## InGaZnO4 (amorphous, quench rate = 3 K/ps), Ga atom (bonded to 4 O; to 5 O without the defect; 2.10 Å from the defect) at an O vacancy (charge 0; the missing O was bonded to 2 Ga and 1 Zn; nearest metals Ga at 1.4 Å, Zn at 1.4 Å, Ga at 2.1 Å, Zn at 3.5 Å and Zn at 3.6 Å)
DFT-r2SCAN results
remark: such values missed their lab check; a learned potential made the glass
C_Q (e²qQ/h) of ⁷¹Ga: -24.5 MHz
electric field gradient asymmetry parameter: 0.40